| compound | symmetry | functional | remark | enthalpy of mixing ΔH_mix from the Pmm2 end members Ta₃Ti₅Si₈ and Ta₃Hf₅Si₈ [meV atom⁻¹] |
|---|---|---|---|---|
| Ta₃Hf₄TiSi₈ | Pmm2 | rVV10 | doubtful: it includes the strain energy of another functional's geometry | 3.558 |